Computed values

At the DFT-r2SCAN level, AsLaRh (P6$_{3}$/mmc) shows a unscreened plasma energy of free electrons of 4.11 eV, a least unscreened plasma energy over polarisations of 1.36 eV, a lowest plasmon of 7.04 eV, a sunlight absorbed by an opaque piece of 48 %, a daylight through a 10 nm film of 34 % and a width of hyperbolic range of 0.09 eV.